{"formula": "Si(110)–MoSi2 interface", "xc": "DFT (r2SCAN)", "interface energy [J/m²]": 1.75}
{"formula": "cubic LiCl(100)/orthorhombic CuSbS2(001) stack", "xc": "r2SCAN+rVV10", "work of separation [J/m²]": 0.289, "shortest distance across [Å]": 2.89, "interface dipole [eV]": 0.276}
{"formula": "inverse spinel magnesium orthostannate", "sg": "Imma", "xc": "DFT (r2SCAN)", "net moment [μB/atom]": 0.00}
{"formula": "tetragonal Ca2ZnN2(001)/zinc-blende ZnTe(110) stack", "xc": "r2SCAN+rVV10", "work of separation [J/m²]": 0.590, "shortest distance across [Å]": 1.94, "interface dipole [eV]": -1.92}
{"formula": "cubic KMgF3(110)/trigonal CaMg2As2(0001) stack", "xc": "r2SCAN+rVV10", "work of separation [J/m²]": 0.693, "shortest distance across [Å]": 1.95, "interface dipole [eV]": -0.317}
{"formula": "Sc2Hf4Al3", "sg": "P6_3/mcm", "xc": "DFT-PBEsol", "density [g/cm³]": 8.31, "energy above competing phases [meV/atom]": 81, "states at Fermi level [per eV per atom]": 1.37}
{"formula": "cubic PbS(111)/rhombohedral Al2O3(0001) stack", "xc": "r2SCAN+rVV10", "work of separation [J/m²]": 1.04, "shortest distance across [Å]": 2.27, "interface dipole [eV]": 0.292}
{"formula": "P63/mmc La(0001) on P42/mnm GeO2(110)", "xc": "r2SCAN+rVV10", "remark": "this method failed a lab check: work of separation", "work of separation [J/m²]": 2.85}